We ran r2SCAN+rVV10 on a CuInP2S6-type monolayer of CuBiP2S6 (second-lowest form kept from a search in a 2×1 cell, on the polar form's lattice, space group P21) (remark: not checked against measurements; only roughly relaxed, and may have returned to the polar or another known form) and found that its ΔE relative to the polar state is 38 meV per 10-atom cell, its absolute electrostatic potential step across it is 0.00 V and its thickness from atomic positions (z_max − z_min) is 4.28 Å. When single-layer CuInP2Se6 with the CuInP2S6 structure (at -2% biaxial strain, in a form with the mobile ion in the middle plane, moved towards the other metal, on the polar form's lattice) is calculated with r2SCAN+rVV10 (remark: not checked against measurements), the ΔE relative to the polar state is 46.71 meV per 10-atom cell. We ran r2SCAN+rVV10 on single-layer CuLaP2S6 with the CuInP2S6 structure (antipolar, alternating rows of cells oppositely polarized, at the polar structure's cell) (remark: not checked against measurements) and found that its ΔE relative to the polar state is -156.80 meV per 10-atom cell. We ran DFT-LDA on single-layer AgLaP2S6 with the CuInP2S6 structure (with the ferroelectric distortion removed, ferroelectric-phase lattice kept) (remark: not checked against measurements) and found that its ΔE relative to the polar state is 249.04 meV per 10-atom cell. We ran DFT (PBEsol) on single-layer CuAlP2Se6 with the CuInP2S6 structure (antipolar, alternating rows of cells oppositely polarized, at the polar structure's cell) (remark: not checked against measurements) and found that its ΔE relative to the polar state is -78.5 meV per 10-atom cell.